AgNa₂AsS₄ (No. 31); mBJ (remark: doubtful: the result may have an error that comes from the set-up or the analysis); electron effective mass: 1.07 electron masses
NaBrF₆ (No. 166); LDA (VWN) (remark: doubtful); electron effective mass: 1.82 electron masses
Li₅NBr₂ (No. 71); r2SCAN; electron effective mass: 0.38 electron masses
MgHg₂Zn₂Te₅ (No. 20); AK13; electron effective mass: 0.16 electron masses
Au2AlGaSe4 (I222); r2SCAN+D3(BJ); electron effective mass: 0.29 electron masses
GaAl₄AsSb₄ (No. 44), at 2 GPa; r2SCAN; electron effective mass: 0.16 electron masses
ZnAl₂S₂TeSe (No. 1); PBEsol+U; electron effective mass: 0.29 electron masses
PbAuF₅ (No. 2); rVV10 (remark: doubtful); electron effective mass: 0.73 electron masses
Pb₂CdS₃ (No. 139); r2SCAN; electron effective mass: 0.21 electron masses
C₁₀H₁₄O₄Pt (No. 2), at 1.5 GPa; rVV10; electron effective mass: 2.58 electron masses
rock-salt ZnO (Fm-3m), -1% uniaxial strain along [111]; mBJ; electron effective mass: 0.30 electron masses; vs observed: unstrained ZnO (wurtzite, P63mc): electron mass 0.28 m_e (isotropic)
monoclinic gadolinium orthoniobate, +2% strain along the [010] axis, no transverse cell relaxation; r2SCAN (remark: doubtful); electron effective mass: 1.22 electron masses